Calculated properties

[PET-MAD-S 1.6 (machine-learned potential)] ScInCS (P2/m): shear modulus (VRH average) = 74.07 GPa, E_Hill = 183.9 GPa, isotropic Poisson ratio (VRH) = 0.241, longitudinal sound velocity vl (polycrystalline) = 6.405 km/s, vt (polycrystal) = 3.740 km/s, θD from the mean sound velocity = 490.3 K
[PET-OMat-S (machine-learned potential)] Ta₇In (Cmmm) (remark: without LO-TO splitting): maximum zone-center phonon frequency (no LO-TO splitting) = 177 cm^-1
[PET-MAD-S 1.6 (machine-learned potential)] Au₆CdBi (Pmm2): E_form = -0.02 eV atom⁻¹
[MACE-MPA-0 (machine-learned potential)] Pb₂SnZr₃O₉ (Cmmm): minimum optical phonon frequency ω_min at the Γ point (imaginary modes negative) = -149.6 cm^-1
[LDA] CaLaPTe (R3m) (remark: without LO-TO splitting): maximum zone-center phonon frequency (no LO-TO splitting) = 243 cm^-1
[HSE06+D3] C₁₀H₁₈ (P2₁/c), at 2 GPa: computed Eg^dir = 7.857 eV
[HSE06] EuHg (Pm-3m): total magnetic moment per atom = 3.62 μB/atom
[HSEsol] ordered Fr₂KI₀.₅Cl₂.₅ (P-3m1), at 4 GPa: computed Eg^dir = 4.327 eV